First-principles data

According to r²SCAN, Co1 Nb1 Si2 (space group P4/mmm, no. 123) has a cell volume per atom of 13.0 Å3/atom. At the PBEsol+D3 level, Ga1 Na1 Se2 (space group I-42d, no. 122) shows a directionally averaged hole effective mass (harmonic mean) of 0.448 m0. At the HSE06@PBE level, S1 Se1 Te2 Zn4 (space group Amm2, no. 38) (at 6 GPa) shows a calculated minimum direct band gap of 1.926 eV. At the RPBE level, WC-type niobium nitride (biaxial ε∥ = -3%, (0001) plane) shows a DOS within ~0.2 eV of EF of 0.091 states/eV per atom, an E(ε) − E(0) of 47.26 meV/atom and a ⟨σ∥⟩ (tension positive) of -23.87 GPa. At the LDA level, Au2 Li1 N1 (space group P4/mmm, no. 123) shows a heat of formation of 0.16 eV atom⁻¹. According to HSE03, Ge1 O8 Si3 (space group C2, no. 5) has a calculated band gap of 6.44 eV. According to GGA-PBE, Pb3 Si1 (space group R3m, no. 160) has a DOS within ~0.2 eV of EF of 0.297 states/eV per atom and a mean Fermi velocity ⟨vF⟩ of 5.559 10⁵ m/s. At the rev-vdW-DF2 level, Pb1 S1 Se1 Sn1 (space group Pm, no. 6) shows a calculated band gap of 0.62 eV. According to GGA-PBEsol, Co1 Pd1 (space group R-3m, no. 166) (biaxial ε∥ = -2.25%, (0001) plane) (remark: not the ground state) has a cell volume per atom of 12.4 Å3/atom. According to GGA-PBEsol, Ge2 N8 Si3 Sn1 (space group Pm, no. 6) (biaxial ε∥ = -2.4%, (001) plane) has a length of lattice vector a of 7.665 Å, a lattice parameter b of 2.971 Å, a unit cell dimension c of 8.052 Å, a density of 4.729 g/cm^3, an average nearest-neighbor distance of 1.766 Å and a shortest N–neighbor distance in the first coordination shell of 1.699 Å. According to revPBE, Ag1 In1 O1 S1 (space group P3m1, no. 156) (at 4 GPa) has a DOS within ~0.2 eV of EF of 0.414 states/eV per atom and a mean Fermi velocity ⟨vF⟩ of 2.735 10⁵ m/s. According to GGA-PBEsol, N2 O1 Zr2 (space group Pnma, no. 62) has an E − E(Pm) of -23.95 meV/atom. At the LDA level, an isolated sheet of Sc2Te3 (scandium(III) telluride) shows an E_vac − E_CBM of 5.02 eV. According to r²SCAN, NbP (niobium phosphide) (space group P-6m2, no. 187) has a heat of formation of -1.10 eV atom⁻¹. According to HSE, Fe1 Hf1 O3 (space group R-3, no. 148) has a maximum site-projected spin moment of 3.507 μ_B. According to LDA, Hf1 Pt6 Si6 (space group P6/mmm, no. 191) (remark: doubtful: it includes the strain energy of another functional's geometry) has a heat of formation of -0.43 eV atom⁻¹. At the GGA-PBE level, Al2 In1 La2 Sb1 (space group Imm2, no. 44) (biaxial ε∥ = -3%, (001) plane) shows a cell volume per atom of 26.3 Å3/atom. According to r²SCAN, NaLaO2 (space group R-3m) has a calculated band gap of 4.68 eV. At the r²SCAN level, ZrW2HfSi4 (space group Pmm2) (at 4 GPa) shows a length of lattice vector a of 3.222 Å, a lattice parameter b of 7.853 Å, a unit cell dimension c of 5.032 Å, a density of 9.778 g/cm^3, an average nearest-neighbor distance of 2.575 Å and a mean distance d_avg of the 12 nearest atoms from the Hf site of 2.869 Å. According to EAM (force field), Co2 Fe2 Ni3 Pd1 (space group Pmm2, no. 25) (remark: without LO-TO splitting) has a maximum zone-center phonon frequency (no LO-TO splitting) of 291 1/cm. At the GGA-PBE level, CdSnO3 (cadmium metastannate) (space group R32, no. 155) (remark: doubtful) shows a directionally averaged hole effective mass (harmonic mean) of 1.682 m0. At the MACE-MPA-0 (machine-learned potential) level, O6 Pb2 Sb1 V1 (space group Pmm2, no. 25) shows a lowest zone-center optical phonon frequency (negative if imaginary) of 40.22 1/cm. According to GGA-PBEsol, normal spinel Mg2SnO4 (space group Fd-3m) has a calculated band gap of 1.98 eV. At the GFN1-xTB (tight binding) level, GaN (gallium nitride) (space group P63/mmc, no. 194) shows an energy difference ΔE with respect to the wurtzite phase of 430.1 meV/atom.